First-principles data

Formula  Symmetry  System  Method  Result
CaAuAs  P63/mmc  start: HSE06  G₀W₀@HSE06 with spin-orbit coupling  G₀W₀ margin of the topological class 1.04 eV
AgGa3MgSb4  P-43m, No. 215  start: HSE06  G₀W₀@HSE06 with spin-orbit coupling  G₀W₀ margin of the topological class 0.65 eV; E_inv (G0W0, negative for inverted bands) -0.65 eV; lasting inversion energy E_inv at the G_0W_0 level -0.65 eV
PoSe3Sn4  Pm-3m, No. 221  start: HSE06  G₀W₀@HSE06 with spin-orbit coupling  G₀W₀ margin of the topological class 0.15 eV
AsBiGa2Sr  C2/m, No. 12  start: HSE06  G₀W₀@HSE06 with spin-orbit coupling  G₀W₀ margin of the topological class 0.45 eV; E_inv (G0W0, negative for inverted bands) -0.45 eV; lasting inversion energy E_inv at the G_0W_0 level -0.45 eV
Hg2Se2Sn  R-3m, No. 166  start: HSE06  G₀W₀@HSE06 with spin-orbit coupling  G₀W₀ margin of the topological class 0.54 eV
Ba2Pb2Sn4Sr  C2/m, No. 12  start: HSE06  G₀W₀@HSE06 with spin-orbit coupling  G₀W₀ margin of the topological class 0.95 eV; E_inv (G0W0, negative for inverted bands) -1.84 eV; lasting inversion energy E_inv at the G_0W_0 level -0.95 eV
BaSn2Sb2  R-3m  start: HSE06  G₀W₀@HSE06 with spin-orbit coupling  G₀W₀ margin of the topological class 0.07 eV; E_inv (G0W0, negative for inverted bands) 0.07 eV
SnSr3  Pm-3m, No. 221  start: HSE06  G₀W₀@HSE06 with spin-orbit coupling  G₀W₀ margin of the topological class 0.00 eV; E_inv (G0W0, negative for inverted bands) -1.11 eV; lasting inversion energy E_inv at the G_0W_0 level 0.00 eV
BiLi4SbTl2  P63/mmc, No. 194  start: HSE06  G₀W₀@HSE06 with spin-orbit coupling  G₀W₀ margin of the topological class 0.42 eV; E_inv (G0W0, negative for inverted bands) -0.42 eV; lasting inversion energy E_inv at the G_0W_0 level -0.42 eV
Sb2SnZn2  Cmcm, No. 63  start: HSE06  G₀W₀@HSE06 with spin-orbit coupling  G₀W₀ margin of the topological class 0.27 eV; E_inv (G0W0, negative for inverted bands) 0.27 eV; lasting inversion energy E_inv at the G_0W_0 level 0.27 eV
Hf3Se4  Pnnm, No. 58  start: HSE06  G₀W₀@HSE06 with spin-orbit coupling  G₀W₀ margin of the topological class 0.22 eV; E_inv (G0W0, negative for inverted bands) -0.83 eV; lasting inversion energy E_inv at the G_0W_0 level -0.22 eV
InSb (indium monoantimonide)  R-3m, No. 166  start: HSE06  G₀W₀@HSE06 with spin-orbit coupling  G₀W₀ margin of the topological class 0.12 eV; E_inv (G0W0, negative for inverted bands) 0.12 eV; lasting inversion energy E_inv at the G_0W_0 level 0.12 eV
LiTlGe7  P-43m  start: HSE06  G₀W₀@HSE06 with spin-orbit coupling  G₀W₀ margin of the topological class 0.55 eV; E_inv (G0W0, negative for inverted bands) -1.07 eV; lasting inversion energy E_inv at the G_0W_0 level -0.55 eV
As2AuHgNaSr  Pmma, No. 51  start: HSE06  G₀W₀@HSE06 with spin-orbit coupling  G₀W₀ margin of the topological class 0.52 eV; E_inv (G0W0, negative for inverted bands) -0.52 eV; lasting inversion energy E_inv at the G_0W_0 level -0.52 eV
InSbSn2  Pmmn, No. 59  start: r²SCAN  G0W0's levels and their symmetry (from r2SCAN, with HSE06's spin-orbit coupling)  G₀W₀ margin of the topological class 0.52 eV; E_inv (G0W0, negative for inverted bands) -0.52 eV
AuGaHg2Te4  I-42m, No. 121  start: HSE06  G₀W₀@HSE06 with spin-orbit coupling  G₀W₀ margin of the topological class 0.04 eV; E_inv (G0W0, negative for inverted bands) -0.13 eV
CaPb2SnTe4  P4/mmm  start: HSE06  G₀W₀@HSE06 with spin-orbit coupling  G₀W₀ margin of the topological class 0.02 eV; E_inv (G0W0, negative for inverted bands) 0.02 eV; lasting inversion energy E_inv at the G_0W_0 level 0.02 eV
Ca2Ge5Se8Sn  Cmmm, No. 65  start: r²SCAN  G0W0's levels and their symmetry (from r2SCAN, with HSE06's spin-orbit coupling)  G₀W₀ margin of the topological class 0.45 eV; E_inv (G0W0, negative for inverted bands) -0.45 eV
As2HgNa2Zn  P21/m, No. 11  start: HSE06  G₀W₀@HSE06 with spin-orbit coupling  G₀W₀ margin of the topological class 0.05 eV; E_inv (G0W0, negative for inverted bands) -0.05 eV; lasting inversion energy E_inv at the G_0W_0 level -0.05 eV
GeLiSe  P-3m1, No. 164  start: HSE06  G₀W₀@HSE06 with spin-orbit coupling  G₀W₀ margin of the topological class 0.12 eV; E_inv (G0W0, negative for inverted bands) -0.12 eV
PbSe4Sn3  Pm-3m, No. 221  start: HSE06  G₀W₀@HSE06 with spin-orbit coupling  G₀W₀ margin of the topological class 0.24 eV
GeHfPt  Pnma, No. 62  start: HSE06  G₀W₀@HSE06 with spin-orbit coupling  G₀W₀ margin of the topological class 1.25 eV; E_inv (G0W0, negative for inverted bands) -2.31 eV; lasting inversion energy E_inv at the G_0W_0 level -1.25 eV
Mg3Na2Pb2  Ibam, No. 72  start: r²SCAN  G0W0's levels and their symmetry (from r2SCAN, with HSE06's spin-orbit coupling)  G₀W₀ margin of the topological class 0.36 eV; E_inv (G0W0, negative for inverted bands) -0.36 eV
InSn2Te  P-3m1, No. 164  start: HSE06  G₀W₀@HSE06 with spin-orbit coupling  G₀W₀ margin of the topological class 0.04 eV; E_inv (G0W0, negative for inverted bands) -0.04 eV; lasting inversion energy E_inv at the G_0W_0 level 0.00 eV
InBi (indium monobismuthide)  Pnnm, No. 58  start: HSE06  G₀W₀@HSE06 with spin-orbit coupling  G₀W₀ margin of the topological class 0.44 eV; E_inv (G0W0, negative for inverted bands) -0.44 eV; lasting inversion energy E_inv at the G_0W_0 level -0.44 eV